La3FeBi in R3m, rhombohedral, +2% (0001) biaxial strain, out-of-plane dimension fixed by hybrid DFT (HSE06) (remark: without LO-TO splitting) → top zone-centre optical mode 140 cm-1
Nd2PtPdP2 in P-6m2, hexagonal, using the La2PtPdP2 cell parameters by hybrid DFT (HSE06) → magnetization M 1.03 Bohr magnetons per atom
Sc3AlN4 in Cmmm, orthorhombic by DFT-PBEsol → atomic volume 10.5 Å3/atom
Ti4RhPd in P4/mmm, tetragonal, -3% (001) biaxial strain, out-of-plane dimension fixed by DFT (r2SCAN) (remark: without LO-TO splitting) → top zone-centre optical mode 355 cm-1
CuGa2AsS2 in I-4m2, tetragonal by DFT (r2SCAN) → a-axis lattice constant 3.842 Å, c 16.24 Å, D_calc 4.740 g cm⁻³, nearest-neighbor distance averaged over all atoms 2.333 Å, mean separation ⟨d⟩ between sulfur and its 4 closest neighbors 2.322 Å
Ti2CuPtGa2 in P-6m2, hexagonal by DFT (r2SCAN) → atomic volume 14.8 Å3/atom
rhombohedral barium titanium oxide, uniaxial strain ∥ [11-20]: +1% by DD-PBE0 → calculated VBM–CBM gap 3.66 eV; vs measured: unstrained BaTiO3 (tetragonal, P4mm): band gap = 3.2 eV
InAl4SbAs4 in R3m, rhombohedral by vdW-DF3-opt1 → calculated VBM–CBM gap 0.50 eV